{"formula": "Tl2LiAgIBrCl2", "sg": "Pmm2", "xc": "DFT (PBEsol)", "average electronic part of the relative permittivity": 5.042, "static refractive index n(0) averaged over directions": 2.245}